{"compound": "baddeleyite (zirconia)", "system": "V_Zr, charge -1, spin 1/2, about C1 symmetry, nucleus: Zr with 7 O at 2.06 to 2.28 Å, 5.8 Å from the atom with the most spin", "method": "HSE06", "remark": "the state is in doubt", "e²qQ/h (⁹¹Zr) [MHz]": -26.1, "asymmetry parameter of the electric-field-gradient (EFG) tensor": 0.39, "∫(ρ↑ − ρ↓) dV over the atom's Voronoi cell [electrons]": 0.000}